DFT results

## cubic perovskite LaCrO3
PBE results
remark: not the ground state; doubtful
calculated energy band gap: 0.33 eV
experimental value: LaCrO3 (Pnma): band gap = 3.21 eV (powder)